Simulation summary

In₃GaAs₂P₂ (space group Amm2) by hybrid DFT (HSE06) (remark: doubtful: it includes the strain energy of another functional's geometry) => energy of mixing from In3GaP4 and In3GaAs4 in the Amm2 structure 6.097 meV/atom